First-principles data

Within DFT (r2SCAN), FeSiB in C2/m is found to have an average Fe Bader charge of 0.05 e, an average Si Bader charge of 0.65 e and an average B Bader charge of -0.69 e.

Within hybrid DFT (HSE06), Dy$_2$CdTe$_4$ in Fd$\bar{3}$m (remark: 4f levels left out) is found to have a calculated band gap of 0.59 eV.

Within DFT (r2SCAN), K2PuZrS4 in P2/m is found to have a net magnetization of 0.00 μ_B/atom.

SrMn(SeO$_4$)$_2$ in R$\bar{3}$ was studied in r2SCAN+U, where its nearest-neighbour bond length d(Se–O) equals 1.65 Å, its nearest-neighbour bond length d(Mn–O) equals 2.19 Å and its nearest-neighbour bond length d(Sr–O) equals 2.88 Å.

CsRb$_3$Br$_4$ in Cmmm was studied in r2SCAN+rVV10, where its Pugh ratio (K/G) equals 2.21, its compressional wave velocity equals 2.63 km/s, its S-wave velocity V$_S$ equals 1.40 km/s, its mean sound velocity v$_m$ equals 1.56 km/s, its Debye temperature equals 134 K and its lower limit of lattice thermal conductivity equals 0.25 W/(m·K).

Within DFT (r2SCAN), BaZrSi$_2$O$_7$ in C2 is found to have a rigidity modulus of 59.9 GPa, a Young's modulus E of 156 GPa, a ν of 0.30, a density ρ of 4.44 g cm⁻³, a bulk modulus of 127 GPa and a universal anisotropy index A^U of 1.9.

NaCuCoF5 in P-1 was studied in r2SCAN+U, where its net magnetization equals 0.25 μ_B/atom.

Zr6N5 in C2/m was studied in DFT (r2SCAN), where its mean Zr Bader volume equals 13.7 Å^3 and its mean N Bader volume equals 12.6 Å^3.

MgV4Ru5 in P4/mmm was studied in DFT (r2SCAN), where its second-order elastic constant C$_{11}$ equals 378 GPa, its second-order elastic constant C$_{12}$ equals 148 GPa, its second-order elastic constant C$_{13}$ equals 137 GPa, its second-order elastic constant C$_{33}$ equals 315 GPa, its second-order elastic constant C$_{44}$ equals 104 GPa and its second-order elastic constant C$_{66}$ equals 108 GPa.

Na$_3$TbBi$_2$S$_6$ in C2/m was studied in DFT (r2SCAN), where its average volume per atom equals 23.6 A^3/atom.

SrMgIn$_2$Ga in I$\bar{4}$m2 was studied in DFT (r2SCAN), where its principal component of the electric field gradient at the strontium site equals 2.58 ×10²¹ V/m², its strontium electric field gradient (EFG) asymmetry parameter equals 0.00, its magnitude of C$_Q$(Sr) equals 19.0 MHz, its highest-frequency Sr NQR line equals 3.17 MHz, its principal component of the electric field gradient at the magnesium site equals -1.33 ×10²¹ V/m² and its magnesium electric field gradient (EFG) asymmetry parameter equals 0.00.

Within r2SCAN+U, AgNi$_3$(HPO$_4$)$_2$(PO$_4$) in C2/c is found to have a formation energy per atom of -1.85 eV per atom.

Ni$_7$SbP$_2$ in I4/mmm was studied in DFT (r2SCAN), where its width of the energy range where the principal components of Re ε differ in sign equals 0.00 eV and its average interband dielectric loss factor ε″ over the 800–2500 nm band equals 35.

Y$_5$W$_2$C$_7$ in Cmmm was studied in DFT (r2SCAN), where its second-order elastic constant C$_{44}$ equals 125 GPa, its second-order elastic constant C$_{55}$ equals 49.1 GPa and its second-order elastic constant C$_{66}$ equals 71.7 GPa.

Na2CuAs in Cmcm was studied in r2SCAN+SOC, where its spin-splitting energy ΔE (VB) equals 0.00 meV, its linear-in-k valence-band spin-splitting parameter equals 0.00 eV Å, its spin splitting of the conduction band equals 0.00 meV and its conduction-band spin-splitting constant α equals 0.00 eV Å.

Within DFT (r2SCAN), Y$_2$IrPtAl$_4$ in Amm2 is found to have a calculated band gap of 0.00 eV.

Within r2SCAN+rVV10, K2S3U in No. 12 is found to have a density of states at the Fermi energy of 0.14 per eV per atom.

TeSeI2 in Cm was studied in r2SCAN+rVV10, where its nearest-neighbour bond length d(Te–Se) equals 2.65 Å and its nearest-neighbour bond length d(Te–I) equals 2.83 Å.

Hg(ClO$_4$)$_2$·6H$_2$O in P$\bar{3}$m1 was studied in r2SCAN+rVV10, where its nearest-neighbour bond length d(H–O) equals 0.97 Å, its nearest-neighbour bond length d(Cl–O) equals 1.45 Å and its nearest-neighbour bond length d(Hg–O) equals 2.35 Å.

Within DFT (r2SCAN), RbK2Tb(PO4)2 in P-3m1, #164 (remark: 4f levels left out) is found to have a hull distance of 7 meV/atom and a density ρ of 3.95 g cm⁻³.

HfPd$_6$Sb in P4/mmm was studied in DFT (r2SCAN), where its real part of the relative permittivity at 633 nm equals 7.7 and its imaginary part of the dielectric function at 633 nm equals 27.

Cs$_3$SnTe$_3$ in C2/c was studied in DFT (r2SCAN), where its r2SCAN band gap without spin-orbit coupling equals 1.49 eV.

Within r2SCAN+rVV10, CsRuCl$_6$ in R$\bar{3}$m is found to have an in-plane (ab) hole effective mass of 1.5 m₀ and a hole mass parallel to the c-axis of 4.9 m₀.

ZnPt$_2$RhO$_6$ in Cmmm was studied in DFT (r2SCAN), where its bulk modulus K equals 218 GPa.